monoclinic ordered K1.5Na0.5ZrO3 (C2/m) by DFT-r2SCAN → electron density of states mass 2.4 m_e, effective density of conduction states at 300 K 9.1e+19 per cm³, distance to the next conduction band 0.35 eV, hole mass 4.0 m_e, hole density of states mass 9.5 m_e, effective density of valence states at 300 K 7.3e+20 per cm³
trigonal RbCs2Br3 (P-3m1) by r2SCAN+rVV10 → electron density of states mass 0.38 m_e, effective density of conduction states at 300 K 5.9e+18 per cm³, distance to the next conduction band 1.26 eV, hole mass 4.0 m_e, hole density of states mass 9.5 m_e, effective density of valence states at 300 K 7.4e+20 per cm³
orthorhombic MnCl2·H2O (Pnma) by r2SCAN+U+rVV10 → electron density of states mass 4.4 m_e, effective density of conduction states at 300 K 2.4e+20 per cm³, distance to the next conduction band of its spin 0.23 eV, hole mass 2.0 m_e, hole density of states mass 4.9 m_e, effective density of valence states at 300 K 2.7e+20 per cm³
monoclinic C14H16CuN2O6 (P21/c) by r2SCAN+rVV10 → electron density of states mass 19 m_e, effective density of conduction states at 300 K 2.1e+21 per cm³, distance to the next conduction band of its spin 1.02 eV, hole density of states mass 20 m_e, effective density of valence states at 300 K 2.2e+21 per cm³, distance to the next valence band of its spin 0.18 eV